Simulation summary

rSCAN gives a sheet of CdI2 an ionisation energy of 6.63 eV.
PBEsol predicts that a 2D slab of SnI2 (tin(II) iodide) has an ionisation energy of 5.81 eV.
r²SCAN predicts that a 2D slab of ScLiCl4 has an ionisation energy of 8.27 eV.
PBE gives a 2D slab of GeBr2 (germanium dibromide) an ionisation energy of 6.66 eV.
RPBE gives a 2D slab of ordered In0.5Ga0.5S0.25Se0.75 (biaxially strained in plane by +0.75%) (remark: doubtful) an ionisation energy of 5.60 eV.
rSCAN gives a 2D slab of BiSbS3 (lattice fixed to that of BiSbSe3) (remark: doubtful) an ionisation energy of 6.57 eV.
r²SCAN predicts that a 2D slab of BiSnSbTe4 (remark: doubtful) has an ionisation energy of 5.19 eV.
AM05 predicts that a 2D slab of MoSeTe (remark: doubtful) has an ionisation energy of 4.84 eV.
PW91 predicts that a 2D slab of ordered Sn0.5Si0.25Ge0.25Se2 (biaxially strained in plane by +1.2%) has an ionisation energy of 5.91 eV.
r²SCAN predicts that a 2D slab of MgP2SnS6 (biaxially strained in plane by +1.6%) has an ionisation energy of 6.02 eV.
LDA gives a sheet of SnGeTe2 (+2% biaxial strain in its plane) (remark: doubtful) an ionisation energy of 4.37 eV.
r²SCAN gives a 2D slab of MoS2 (molybdenum disulfide) (-1% uniaxial strain along the shortest lattice vector) an ionisation energy of 6.13 eV.